amorphous Ga-Zn mixed oxide with a molar Ga-to-Zn ratio of 2:1, O atom (bonded to 2 Ga and 1 Zn; 3.32 Å from the defect) at an O vacancy (charge +2; the missing O was bonded to 3 Ga; nearest metals Ga at 2.5 Å, Ga at 3.3 Å, Zn at 3.3 Å, Zn at 3.4 Å and Ga at 3.5 Å)
functional: LAK on r²SCAN geometries
remark: such values missed their lab check; a learned potential made the glass; includes a lasting rearrangement of the glass
¹⁷O NMR quadrupolar coupling parameter C_Q: -5.22 MHz

unsupported (001) nanosheet comprising 6 cationic layers of t-Hf0.5Zr0.5O2 (P42/nmc), indexed using lattice parameters 3.6, 3.6 and 5.2 Å, Hf planes alternating with Zr planes, 1 O-to-NH exchange(s) per 26 Å² on each of the two surfaces
functional: LDA on r²SCAN+rVV10 geometries
remark: not checked against measurements; the bare film is only metastable; it may have no barrier to the lower form; only metastable
surface functionalization energy per O replaced by NH (from the bare film, reactant NH3, byproduct H2O, negative if downhill): 0.939 eV

amorphous In-Zn mixed oxide with a molar In-to-Zn ratio of 5:1, In atom (bonded to 6 O at 2.17 to 2.23 Å), defect-free quenched configuration #3
functional: HSE06 on r²SCAN geometries
remark: such values missed their lab check, which had only other elements; a learned potential made the glass
C_Q(¹¹⁵In): 92 MHz

cobalt metal (Fm-3m), kink in the B step (close-packed, with a triangular microfacet) on the (111) surface, from the unreconstructed (13 15 7) vicinal surface, kink spacing 8.6 Å, terrace width 7.1 Å
functional: RPBE on rescaled PBEsol geometries
remark: the same calculation in r2SCAN+rVV10 missed its lab check
kink creation energy: 206 meV
average thermal kink spacing estimated at 25 °C for non-interacting kinks: 380 nm
average thermal kink spacing estimated at 200 °C for non-interacting kinks: 20 nm
average thermal kink spacing estimated at 400 °C for non-interacting kinks: 4.5 nm

amorphous In-Ga-Zn-O (In:Ga:Zn = 1:3:6), O atom (neighbours Ga at 1.96 Å (which has 4 O), Ga at 1.98 Å (4 O), Zn at 1.98 Å (4 O), Zn at 2.24 Å (4 O); 2.81 Å from the defect) at an O vacancy (charge +2; the missing O was bonded to 2 Ga and 2 Zn; nearest metals Zn at 2.1 Å, Ga at 2.5 Å, Zn at 2.5 Å, Ga at 3.3 Å and Ga at 3.3 Å)
functional: LAK with a full core hole on r²SCAN geometries
remark: such values missed their lab check; a learned potential made the glass; includes a lasting rearrangement of the glass
O K-edge XAS onset shift vs. the same atom in the defect-free structure: 0.17 eV
O K-edge absorption centroid shift relative to the same atom without the defect: -0.23 eV

bare Mo(110) slab, N atom (bonded to C and W, and to Mo of the surface; one of 2 alike) of intact adsorbed W(NtBu)2(NMe2)2, adsorption density 0.65 nm⁻²
functional: r²SCAN on r²SCAN+rVV10 geometries
remark: partly dissociated, with a bond stretched by over 18%; at best metastable, as a reacted form is lower
Bader atomic charge q(N) in the electronic ground state: -1.22 e
Bader charge of N with the core hole (hole charge included): -1.19 e
screening electrons gained by the adsorbate with the core hole (Bader count, which overstates charge transfer): 0.83

SiO2(101) (α-cristobalite, 4.9 single silanols/nm²), band of the O-H stretch of weakly hydrogen-bonded OH bonded to Hf and Si (one mode per cell) at the reacting site after the step Hf-O-H* + TiCl4 → Hf-O-TiCl3* + HCl (earlier: HfCl4 binds at O-H and loses Cl as HCl, then H2O replaces the grafted group's Cl with OH, releasing HCl (three times)), cell area 1.6 nm²
functional: rev-vdW-DF2
remark: the product may have lower forms
mean bond distance of the stretching bonds: 0.990 Å

gallium monoarsenide (F-43m), Be on Ga's site at the As core of the perfect 60° dislocation, Burgers vector 1/2⟨110⟩, line along ⟨110⟩, glide plane (111), core structure: glide set, with a 5/7 ring and a single period, one defect per 16.0 Å of line
functional: r²SCAN
remark: this method missed its lab check in Si; includes the potential of a charged line, which depends on the cell
dislocation binding energy for a Fermi level 0.16 eV above the valence band maximum, positive if attractive: 0.47 eV
dislocation binding energy for a Fermi level 0.72 eV above the valence band maximum, positive if attractive: 0.06 eV

transition state for the gas-phase protolysis reaction SiClF(CH3)2 + HF → SiClF2CH3 + CH4, on the S = 0 spin surface
functional: ωB97X-D3(BJ)
r(Si–C) for the bond being broken: 2.08 Å
MBO(Si–C) for the breaking bond: 0.71
r(H–F) for the bond being broken: 1.21 Å
MBO(H–F) for the breaking bond: 0.36
incipient Si–F bond distance: 1.94 Å
Mayer bond order of the incipient Si···F bond: 0.55

monoclinic hafnium(IV) oxide, Sn_Hf-Ta_Hf associate, total spin moment of 0 μB in the -1 charge state and 1 μB in the -2 charge state, with a metastable structure in the -1 charge state
functional: r²SCAN
generalized coordinate change ΔQ, charge states -1/-2: 1.67 amu^½ Å
largest atomic displacement between the -1 and -2 charge states: 0.11 Å

WOClI3 + HI → WOI4 + HCl (gas-phase protonolysis)
functional: transition-state theory with Eckart tunneling on PW6B95-D3(BJ)//ωB97X-D3(BJ)
remark: the same calculation in ωB97M-V missed its lab check on rates
log10 of the high-pressure-limit rate constant (cm³ molecule⁻¹ s⁻¹) at 100 °C: -19.1
log10 of the high-pressure-limit rate constant (cm³ molecule⁻¹ s⁻¹) at 200 °C: -18.1
log10 of the high-pressure-limit rate constant (cm³ molecule⁻¹ s⁻¹) at 300 °C: -17.4
log10 of the high-pressure-limit rate constant (cm³ molecule⁻¹ s⁻¹) at 400 °C: -16.9

gaseous Mg(O2CH), name: (formato)magnesium
functional: binary-encounter-Bethe (BEB) theory on G0W0 levels//ωB97X-D3(BJ)
remark: not checked against measurements
total electron impact ionisation cross-section at 8 eV: 0.180 Å²
total electron impact ionisation cross-section at 10 eV: 0.687 Å²
total electron impact ionisation cross-section at 12 eV: 1.13 Å²
total electron impact ionisation cross-section at 15 eV: 2.07 Å²
total electron impact ionisation cross-section at 20 eV: 3.60 Å²
total electron impact ionisation cross-section at 30 eV: 5.75 Å²

bromine transfer from SiBr3Cl* to the Sc/Si-terminated ScSi(010) surface (c < a < b axis convention) to give SiBr2Cl* and Br*
functional: harmonic transition-state theory on rev-vdW-DF2
remark: this method missed its lab check on barriers; it probably has a faster way to split; the saddle is mainly another motion than the bond's breaking
log10 of the forward rate coefficient in s⁻¹ at 200 °C: 12.2
log10 of the forward rate coefficient in s⁻¹ at 300 °C: 12.2
log10 of the forward rate coefficient in s⁻¹ at 400 °C: 12.2
log10 of the site-normalized backward rate constant in s⁻¹ at unit coverages, 300 °C: 0.0
log10 γ at 300 °C, γ = reaction probability per gas-surface collision: 0.0

interstitial H near the interface of Al2O3 on Al0.25Ga0.75N(0001), 4.6 Å into the amorphous Al2O3 from interface 2, the N face, (000-1), of Al0.25Ga0.75N against Al2O3, bonded to 1 O at charge +1, bonded to 1 Al at charge -1
functional: HISS
remark: one site in one model; a metastable level in HSE06; the same calculation in HSE06 missed its lab check
thermodynamic charge transition level ε(0/-1) referenced to the Al0.25Ga0.75N valence band maximum: 1.86 eV

reaction Me-amd* → CH3NC(CH3)NCH2* + H* on the Al/Ru-terminated RuAl(110) surface, Me-amd: N,N'-dimethylacetamidinate
functional: RPBE//rev-vdW-DF2
remark: not checked against measurements
reaction energy for separately adsorbed reactants and products: -0.13 eV

short-circuited W(110)/Pca2_1-HfO2(001)/W(110) heterostructure, 8 cation planes thick, bcc W strained to fit the film, abrupt single-domain model, polarization counted from cubic fluorite, with 1/2 O added and 1/2 H added for each outermost cation at its top interface, polarized toward the top interface
functional: RPBE on r²SCAN+rVV10 geometries
remark: not checked against measurements; includes any change in the interface's reconstruction
stoichiometric-to-hydroxylated interface energy change, referenced to O2 and H2 at 0 K, uncorrected: -3.42 eV per OH added

RuTi (Pm-3m), In_Ru defect, Δμi ≤ 0 and vacancy E_f ≥ 0 as the only bounds on the rich limits, no limits from other compounds
functional: RPBE on r²SCAN geometries
remark: not checked against measurements
In impurity formation energy in the Ru-rich limit, referenced to bulk In: 2.28 eV
In impurity formation energy in the Ti-rich limit, referenced to bulk In: 0.80 eV

a free-standing (210) film of 4 cation layers cut from brookite (Pbca) TiO2, indexed on a 9.2 × 5.4 × 5.1 Å cell, with 4 H2O taken up on each face per 73 Å² cell
functional: r²SCAN+rVV10
remark: not checked against measurements; sensitive to the arrangement of H
separation of cation layers 1 and 2 (layer 1 at the face with the higher vacuum level): 3.511 Å
separation of cation layers 2 and 3 (layer 1 at the face with the higher vacuum level): 3.498 Å
separation of cation layers 3 and 4 (layer 1 at the face with the higher vacuum level): 3.510 Å

monoclinic HfO2(001) between TaN(001) electrodes, Ta atom (bonded to 1 C at 1.95 Å and 4 N at 2.05 to 2.70 Å; bonded to the added C; 0.3 Å outside the electrode's outer plane) at C on O's site (2.2 Å into the monoclinic HfO2(001) from the electrode's outer plane) in a stack
functional: r²SCAN
remark: one small model of the interface; the stack has a lower, rebuilt form
net atomic charge of Ta from Bader analysis of the ground state: 1.90 e

SiO2 on (001)-oriented Si with 1.5% compressive biaxial strain applied, Si atom (bonded to 4 Si at 2.35 to 2.56 Å; 3.5 Å from the defect's centre; 7.6 Å into the Si from the interface) at a Si vacancy (charge 0; 7.7 Å into the Si from the interface) in a stack
functional: PBEsol ΔSCF on HSE06 geometries
remark: atoms' shifts narrowly missed their lab check; one small model of the interface; the frozen core made Si's shifts 12% too large in test molecules
ΔEB(Si 2p) relative to the same atom in the defect-free system: 0.13 eV
contribution of initial-state effects to the silicon 2p XPS shift compared with the same atom without the defect: 0.31 eV
final-state relaxation contribution to the Si 2p BE shift vs. the same atom with no defect: -0.18 eV

short-circuited Pd(001)/PbZr0.5Ti0.5O3(001)/Pd(001) capacitor with a tetragonal P4mm film, 16 cation planes thick, ending in (Zr,Ti)O2 below and PbO above, ordered alloy, fcc Pd strained to fit the film, single domain, polarized toward the top interface
functional: spin-polarized r²SCAN+rVV10 on geometries relaxed without spin
remark: the same calculation in HSE06 missed its lab check; sensitive to the k-mesh; sensitive to spin
Schottky barrier for electrons ΦBn (P away from the contact): 1.88 eV
electron Schottky barrier height with polarization pointing toward the interface: 2.02 eV
hole Schottky barrier height with polarization pointing away from the interface: 0.92 eV
φBp at the interface where P points from the film into the electrode: 0.78 eV

Re/1H-MoSe2 monolayer with one upper-face Se monovacancy (one Re atom, no substrate), at the saddle point for penetration through the sheet
functional: r²SCAN+rVV10
remark: the top is a crossing of two electronic states
signed height from the midplane of the layer, positive above: -2.91 Å
Bader charge on the Re atom: 0.47 e
Hirshfeld magnetic moment of Re: 4.00 Bohr magnetons
N↑ − N↓: 3 Bohr magnetons
distance of closest approach between Re and Se atoms: 2.43 Å
distance of closest approach between Re and Mo atoms: 2.82 Å

the reaction Co(CH2CHCH2)(CO)3* → Co(CH2CHCH2)(CO)2* + CO* on Co/Si-terminated CoSi(100) precovered with 5.1 I per nm², 1.56 nm² cell
functional: rev-vdW-DF2
remark: this method missed its lab check on clean surfaces' barriers; it binds differently on the clean surface; the clean surface's value is doubtful
change in transition-state energy from the clean surface, with both energies relative to the gas: 2.98 eV

diffusion of the interstitial H along the coincidence interface of tetragonal MoSi2(110) with TiN(001), commensurate 6:12 interface supercell, rotated 1.7°, TiN strained 2.7%/-3.8%
functional: PBEsol
remark: the same calculation in r2SCAN missed its lab check; an idealized interface
diffusion barrier along [-111]: 0.98 eV
in-plane migration barrier perpendicular to [-111]: 0.98 eV
minimum migration barrier over directions, relative to the bulk value: 0.56 eV
migration barrier in the easiest direction minus the bulk's, plus the segregation energy: -0.39 eV